Calculated properties

SrMg2In9 (#123), Li substitutional on Mg (Li_Mg), substituted fraction x = 1/8
functional: HSE
remark: doubtful
energy of substitution: -0.41 eV

ScHf2ZrN4 (P2/m), C substituting for N (next to 3 Hf, 1 Sc and 2 Zr), 1 in 16
functional: r²SCAN
energy of substitution: 1.44 eV

YPd4Au3 (#51), Ag substitutional on Au (Ag_Au) (site 2 of 3), substituted fraction x = 1/12
functional: MS0
remark: doubtful: it includes the strain energy of another functional's geometry
energy of substitution: 0.39 eV

Sr2Rh3PtGa4 (#115), Sn substitutional on Ga (Sn_Ga) (site 2 of 3), substituted fraction x = 1/16
functional: GGA-PBEsol
energy of substitution: 0.20 eV

CdHgS2 (Pna21), P substituting for S (site 2 of 2), 1 in 16
functional: MACE-MPA-0 (machine-learned potential)
energy of substitution: 1.13 eV

Ba2OFAt (#12), Na substitutional on Ba (Na_Ba) (5-fold site), substituted fraction x = 1/12
functional: r²SCAN
energy of substitution: 4.28 eV

In3Ga2AlSb6 (Pm), As substituting for Sb (next to 1 Ga and 3 In), 1 in 12
functional: GGA-PBEsol
energy of substitution: -0.25 eV

SrPdCuAsSb (#67), Ge substitutional on As (Ge_As), substituted fraction x = 1/6
functional: GGA-PBEsol
remark: doubtful
energy of substitution: 0.22 eV

ordered Mg0.375Cd0.25Zn0.375S (#6), In substitutional on Mg (In_Mg) (site 3 of 3), substituted fraction x = 1/6
functional: GGA-PBEsol
energy of substitution: 2.83 eV

InGaZnO4 (R3m), Hg substituting for In, 1 in 4
functional: MACE-MPA-0 (machine-learned potential)
energy of substitution: 4.09 eV

y-Y2Si2O7, W substitutional on Y (W_Y), substituted fraction x = 1/8
functional: r²SCAN
energy of substitution: 8.19 eV

AgIn6Au5Sn3 (#1), Bi substitutional on In (Bi_In) (site 1 of 6), substituted fraction x = 1/12
functional: r²SCAN
remark: doubtful: it includes the strain energy of another functional's geometry
energy of substitution: 0.70 eV